Simulation summary

r2SCAN+rVV10 run on tetragonal Ga2BaSe4 (#97), at T = 300 K finished: median vg of heat-carrying phonons along the κ_max direction = 1.7 km s⁻¹, median lifetime of phonons carrying heat along the best-conducting direction = 11 ps
r2SCAN+rVV10 run on hexagonal ordered W0.25Mo0.75Se2 (#187), at T = 300 K finished: median group velocity of heat-carrying phonons along the direction of lowest thermal conductivity = 1.4 km s⁻¹, median lifetime of heat-carrying phonons along the direction of lowest thermal conductivity = 140 ps
r²SCAN run on orthorhombic Y4O4S3 (#38), at T = 300 K finished: median vg of heat-carrying phonons along the κ_max direction = 2.2 km s⁻¹, median lifetime of phonons carrying heat along the best-conducting direction = 5.3 ps
r2SCAN+rVV10 run on monoclinic PbSr4I4 (#12), at T = 300 K finished: median group velocity of heat-carrying phonons along the direction of lowest thermal conductivity = 1.0 km s⁻¹, median lifetime of heat-carrying phonons along the direction of lowest thermal conductivity = 19 ps
r2SCAN+rVV10 run on triclinic ordered Mg0.5Hg0.5Se (#1), at T = 300 K finished: median group velocity of heat-carrying phonons along the direction of lowest thermal conductivity = 0.82 km s⁻¹, median lifetime of heat-carrying phonons along the direction of lowest thermal conductivity = 8.7 ps
r2SCAN+rVV10 run on rhombohedral Pt2KSe3 (#166), at T = 600 K finished: median vg of heat-carrying phonons along the κ_max direction = 1.4 km s⁻¹, median lifetime of phonons carrying heat along the best-conducting direction = 16 ps
r²SCAN run on orthorhombic RbAsO2 (#57), at T = 300 K finished: median vg of heat-carrying phonons along the κ_max direction = 2.4 km s⁻¹, median lifetime of phonons carrying heat along the best-conducting direction = 3.6 ps
r2SCAN+rVV10 run on trigonal MnPS3 (#162), at T = 600 K finished: median vg of heat-carrying phonons along the κ_max direction = 2.9 km s⁻¹, median lifetime of phonons carrying heat along the best-conducting direction = 5.6 ps
r²SCAN run on orthorhombic TiRb2O3 (#64), at T = 300 K finished: median group velocity of heat-carrying phonons along the direction of lowest thermal conductivity = 1.6 km s⁻¹, median lifetime of heat-carrying phonons along the direction of lowest thermal conductivity = 7.1 ps
r2SCAN+U run on rhombohedral ScCoCa3O6 (#167), at T = 600 K finished: median vg of heat-carrying phonons along the κ_max direction = 3.3 km s⁻¹, median lifetime of phonons carrying heat along the best-conducting direction = 1.6 ps
r2SCAN+rVV10 run on ThTe3 (P21/m), at 600 K finished: median group velocity of heat-carrying phonons along the direction of lowest thermal conductivity = 0.91 km s⁻¹, median lifetime of heat-carrying phonons along the direction of lowest thermal conductivity = 29 ps
r²SCAN run on Gd3WO6Cl3 (P63/m), at 600 K finished: median group velocity of heat-carrying phonons along the direction of lowest thermal conductivity = 1.7 km s⁻¹, median lifetime of heat-carrying phonons along the direction of lowest thermal conductivity = 4.3 ps
r2SCAN+rVV10 run on tetragonal Al2BaTe4 (#125), at T = 300 K finished: median group velocity of heat-carrying phonons along the direction of lowest thermal conductivity = 1.1 km s⁻¹, median lifetime of heat-carrying phonons along the direction of lowest thermal conductivity = 19 ps
r²SCAN run on tetragonal Al3Ti (#139), at T = 600 K finished: median group velocity of heat-carrying phonons along the direction of lowest thermal conductivity = 3.2 km s⁻¹, median lifetime of heat-carrying phonons along the direction of lowest thermal conductivity = 3.8 ps
r²SCAN run on matlockite-type CaClF, at T = 600 K finished: median group velocity of heat-carrying phonons along the direction of lowest thermal conductivity = 1.8 km s⁻¹, median lifetime of heat-carrying phonons along the direction of lowest thermal conductivity = 0.99 ps
r²SCAN run on tetragonal Hf2La2O5S2 (#139), at T = 300 K finished: median vg of heat-carrying phonons along the κ_max direction = 2.2 km s⁻¹, median lifetime of phonons carrying heat along the best-conducting direction = 19 ps
r2SCAN+rVV10 run on orthorhombic VO2F (#62), at T = 300 K finished: median group velocity of heat-carrying phonons along the direction of lowest thermal conductivity = 1.7 km s⁻¹, median lifetime of heat-carrying phonons along the direction of lowest thermal conductivity = 6.0 ps
r²SCAN run on orthorhombic MgB2C2 (#58), at T = 300 K finished: median vg of heat-carrying phonons along the κ_max direction = 7.2 km s⁻¹, median lifetime of phonons carrying heat along the best-conducting direction = 3.4 ps
r2SCAN+rVV10 run on tetragonal SnCdTl2Te4 (#121), at T = 300 K finished: median group velocity of heat-carrying phonons along the direction of lowest thermal conductivity = 0.88 km s⁻¹, median lifetime of heat-carrying phonons along the direction of lowest thermal conductivity = 9.4 ps
r²SCAN run on Li2MgGeO4 (Pmn21), at 600 K finished: median group velocity of heat-carrying phonons along the direction of lowest thermal conductivity = 2.5 km s⁻¹, median lifetime of heat-carrying phonons along the direction of lowest thermal conductivity = 8.1 ps
r²SCAN run on CdUO4 (Cmmm), at 300 K finished: median vg of heat-carrying phonons along the κ_max direction = 2.5 km s⁻¹, median lifetime of phonons carrying heat along the best-conducting direction = 8.2 ps
r2SCAN+rVV10 run on monoclinic Ge2SiAs3 (#12), at T = 300 K finished: median vg of heat-carrying phonons along the κ_max direction = 2.0 km s⁻¹, median lifetime of phonons carrying heat along the best-conducting direction = 41 ps
r2SCAN+rVV10 run on monoclinic InBiS (#12), at T = 300 K finished: median vg of heat-carrying phonons along the κ_max direction = 1.1 km s⁻¹, median lifetime of phonons carrying heat along the best-conducting direction = 27 ps
r²SCAN run on ZrCuSiAs-type ZnLaAsO, at T = 300 K finished: median vg of heat-carrying phonons along the κ_max direction = 1.9 km s⁻¹, median lifetime of phonons carrying heat along the best-conducting direction = 8.6 ps